Calculated properties

SnSi$_6$C$_7$ (space group R3m), N$_\text{C}$ (site 2 of 7), N doping level: 4.76% by PBE -> a-axis lattice constant 3.163 Å, unit-cell parameter c 54.47 Å, ⟨d⟩ from the doped site to its 4 NNs 1.941 Å, per-atom volume change ΔV/V$_0$ -0.442 %
Ti3Cr2N5 (space group R-3m), C substituting for N (next to 6 Ti), 6.67% C by PBE (remark: not the ground state) -> a-axis lattice constant 3.000 Å, unit-cell parameter c 35.98 Å, ⟨d⟩ from the doped site to its 6 NNs 2.104 Å, per-atom volume change ΔV/V$_0$ 0.469 %
WMo$_2$ (space group C2/m) by PBEsol -> a-axis lattice constant 9.414 Å, b 4.438 Å, unit-cell parameter c 5.433 Å, crystallographic density D$_x$ 13.46 g/cc, mean nearest-neighbour distance 2.715 Å, β angle of the conventional unit cell 125.2 °
LiCu$_2$Cd (space group P6$_3$/mmc) by PBEsol -> a-axis lattice constant 4.220 Å, unit-cell parameter c 7.581 Å, crystallographic density D$_x$ 7.001 g/cc, mean nearest-neighbour distance 2.495 Å, minimum distance between any two atoms 2.442 Å
TiMoP (space group Pmn2$_1$), W$_\text{Mo}$ (7-fold site), W doping level: 12.5% by PBEsol -> a-axis lattice constant 3.301 Å, b 6.510 Å, unit-cell parameter c 7.822 Å, ⟨d⟩ from the doped site to its 7 NNs 2.646 Å, per-atom volume change ΔV/V$_0$ -0.018 %
ScGaO$_3$ (space group R3c) by PBEsol -> a-axis lattice constant 5.167 Å, unit-cell parameter c 13.73 Å
germanium (Ge) (space group I4$_1$/amd) by PBE -> a-axis lattice constant 4.074 Å, unit-cell parameter c 5.750 Å, crystallographic density D$_x$ 5.054 g/cc, mean nearest-neighbour distance 2.493 Å, mean nearest-neighbour (NN) distance of germanium for a coordination number of 4 2.493 Å; vs experiment: Ge (diamond cubic, Fd-3m): density 5.35 g/cm³ (given as specific gravity)
Sr2Au2PBi (space group Amm2) by PBEsol -> a-axis lattice constant 8.507 Å, b 4.597 Å, unit-cell parameter c 7.982 Å, crystallographic density D$_x$ 8.608 g/cc, mean nearest-neighbour distance 2.865 Å, mean nearest-neighbour (NN) distance of phosphorus for a coordination number of 3 2.658 Å
FeSi-type ruthenium monosilicide (space group P2$_1$3), Fe$_\text{Ru}$, Fe doping level: 12.5% by PBE -> a-axis lattice constant 4.705 Å, ⟨d⟩ from the doped site to its 13 NNs 2.662 Å, per-atom volume change ΔV/V$_0$ -1.948 %
Na2MgC2O6 (space group R-3), Pb substituting for Na, 1 in 8 by r²SCAN -> a-axis lattice constant 4.995 Å, unit-cell parameter c 16.31 Å, ⟨d⟩ from the doped site to its 6 NNs 2.615 Å, per-atom volume change ΔV/V$_0$ 3.824 %
InGaAlAs3 (space group Imm2) by PBEsol -> a-axis lattice constant 4.109 Å, b 4.116 Å, unit-cell parameter c 17.44 Å, crystallographic density D$_x$ 4.912 g/cc, mean nearest-neighbour distance 2.495 Å, minimum distance between any two atoms 2.468 Å
titanium dioxide (TiO$_2$) (space group Fd$\bar{3}$m), F$_\text{O}$, F doping level: 6.25% by PBE -> a-axis lattice constant 8.437 Å, ⟨d⟩ from the doped site to its 2 NNs 1.953 Å, per-atom volume change ΔV/V$_0$ 1.533 %